First-principles data

formula & symmetry & system & functional & work function [eV] \\
\hline
PdPtGeSi & P2$_1$/m & (010) face, 5.4 Å film & PBEsol & 4.72 \\
Co$_2$NiSiGe & P3m1 & (11-20) face, 3.8 Å film & rSCAN & 4.83 \\